{"compound": "CaMg3Rh2", "space_group": "P6/mmm, hexagonal", "method": "r2SCAN", "reflectance (450 nm) [%]": 50, "reflectance (550 nm) [%]": 51, "reflectance (633 nm) [%]": 52, "reflectance (650 nm) [%]": 53}
{"compound": "VNiZn", "space_group": "Pmmn, orthorhombic", "method": "r2SCAN", "field gradient Vzz (V) [×10²¹ V/m²]": 1.43, "field gradient's asymmetry (V)": 0.93, "quadrupole coupling size (V) [MHz]": 1.80, "highest NQR line (V) [MHz]": 0.350, "field gradient Vzz (Zn) [×10²¹ V/m²]": -0.58, "field gradient's asymmetry (Zn)": 0.56}
{"compound": "ErPt2Sn", "space_group": "P63/mmc, hexagonal", "method": "r2SCAN", "electrons per atom (filled shells, Er 5d)": 2.1, "band centre from the Fermi level (filled shells, Er 5d) [eV]": -2.96, "electrons per atom (filled shells, Pt 5d)": 9.0, "band centre from the Fermi level (filled shells, Pt 5d) [eV]": -3.44, "electrons per atom (filled shells, Sn 5s)": 1.3, "band centre from the Fermi level (filled shells, Sn 5s) [eV]": -8.25}
{"compound": "NaGaSi2O6 clinopyroxene", "method": "r2SCAN", "field gradient Vzz (Na) [×10²¹ V/m²]": 1.34, "field gradient's asymmetry (Na)": 0.08, "quadrupole coupling size (Na) [MHz]": 3.37, "highest NQR line (Na) [MHz]": 1.69, "field gradient Vzz (Ga) [×10²¹ V/m²]": -0.97, "field gradient's asymmetry (Ga)": 0.14}
{"compound": "CmCl3", "space_group": "P63/m", "method": "r²SCAN shifted to the HSE06 gap", "refractive index at 589 nm (across c)": 1.92, "refractive index at 589 nm (along c)": 1.97}
{"compound": "Sc6In2CN", "space_group": "Fm-3m, cubic", "method": "r2SCAN", "remark": "metallic, and in good metals electrons carry most of the heat", "bulk over shear modulus": 1.21, "longitudinal sound speed [km/s]": 6.89, "transverse sound speed [km/s]": 4.32, "mean sound speed [km/s]": 4.76, "Debye temperature [K]": 538, "minimum lattice thermal conductivity [W/(m K)]": 1.2}
{"compound": "Rh2ZnSn2", "space_group": "P4/mbm, tetragonal", "method": "r2SCAN", "bulk modulus [GPa]": 144}
{"compound": "CoAu2(CN)8·8H2O", "space_group": "P-1, triclinic", "method": "r²SCAN+rVV10", "electrons per atom (filled shells, Co 3d)": 7.2, "band centre from the valence band top (filled shells, Co 3d) [eV]": -1.74, "electrons per atom (filled shells, Au 5d)": 9.0, "band centre from the valence band top (filled shells, Au 5d) [eV]": -6.61, "electrons per atom (filled shells, C 2p)": 2.6, "band centre from the valence band top (filled shells, C 2p) [eV]": -4.99}
{"compound": "Ba3WO6", "space_group": "P-1, triclinic", "method": "r2SCAN", "shear modulus [GPa]": 27.1, "Young's modulus [GPa]": 73.5, "Poisson ratio": 0.35, "density [g/cm³]": 6.61, "hydrostatic bulk modulus [GPa]": 81.7, "universal anisotropy index": 2.3}
{"compound": "Sc2RuGa", "space_group": "P4/mmm, tetragonal", "method": "r2SCAN", "nearest neighbours (Sc–Ru) [Å]": 2.77, "nearest neighbours (Sc–Ga) [Å]": 2.90}
{"compound": "Ba3Mg2Sn9", "space_group": "Immm, orthorhombic", "method": "r2SCAN", "states at the Fermi level per eV per atom of its element (Ba 5d)": 0.30, "states at the Fermi level per eV per atom of its element (Sn 5s)": 0.050, "states at the Fermi level per eV per atom of its element (Sn 5p)": 0.32}
{"compound": "BaAg2GeSe2S2", "space_group": "C2, monoclinic", "method": "r²SCAN+rVV10", "energy above hull [meV/atom]": 4, "cohesive energy [eV/atom]": 3.91, "density [g/cm³]": 5.42}
{"compound": "YSc2Pt9", "space_group": "P4/mmm", "method": "r2SCAN", "reflectance (450 nm) [%]": 64, "reflectance (550 nm) [%]": 61, "reflectance (633 nm) [%]": 53, "reflectance (650 nm) [%]": 52}
{"compound": "Tl6MnTaS8", "space_group": "P-43m", "method": "r²SCAN+rVV10", "magnetic moment [μB/atom]": 0.12}
{"compound": "BaAg3Al", "space_group": "Cmcm, orthorhombic", "method": "r2SCAN", "elastic constant (C44) [GPa]": 7.0, "elastic constant (C55) [GPa]": 21.2, "elastic constant (C66) [GPa]": 29.0}
{"compound": "Sc3Pd2In", "space_group": "P4/mmm, tetragonal", "method": "r2SCAN", "interband ε2 (3 eV)": 7.6, "interband ε2 (5 eV)": 13}